First-principles data

Crystal, Symmetry, System, Functional, Remark, Result
Ga1 Ir1, P63/mmc, -, rMS-RPBEl, -, "near-Fermi-level density of states (DOS, window half-width ≈ 0.2 eV) 0.220 states/eV per atom; avg. Fermi velocity vF 5.609 10⁵ m/s"
C2 N1 O3 Y6, C2/m, at 6 GPa, DFT-PBEsol, -, cell volume per atom 14.0 Å³ per atom
Al1 Ga1 Li2 O4, I-4, -, DFT-PBEsol, -, "single-crystal elastic constant C33 142.2 GPa; single-crystal elastic constant C44 83.53 GPa; νH 0.280; longitudinal sound velocity vl (polycrystalline) 6.813 km/s; speed of sound (shear waves, polycrystal) 3.768 km/s; ΘD (elastic) 572.0 K"
F6 Pd1 Sn1, R-3m, -, RPA@r²SCAN, doubtful: it includes the strain energy of another functional's geometry, E_f -1.61 eV/atom
La1 Pd1 Sn1, P-62m, +3% uniaxial strain along [11-20], DFT-r2SCAN, without LO-TO splitting, maximum zone-center phonon frequency (no LO-TO splitting) 166 cm-1
Al1 Pt1 Si1, F-43m, on the lattice of PtGaSi, DFT-PBEsol, -, "near-Fermi-level density of states (DOS, window half-width ≈ 0.2 eV) 0.340 states/eV per atom; avg. Fermi velocity vF 9.101 10⁵ m/s; isotropically averaged Drude plasma energy 7.037 eV; (ρλ)_avg over directions 9.950 10⁻¹⁶ Ω m²"
Cd1 Pb5 Se6, C2/m, -, DFT-r2SCAN, -, cell length a 7.485 angstrom; unit-cell parameter b 12.90 angstrom; unit cell dimension c 7.491 angstrom; calculated density 7.904 g/cm3; mean nearest-neighbour distance 2.955 angstrom; β angle of the conventional unit cell 109.6 deg
As1 B4 N2 P1, P3m1, at 12 GPa, DFT-PBEsol, -, "near-Fermi-level density of states (DOS, window half-width ≈ 0.2 eV) 0.088 states/eV per atom"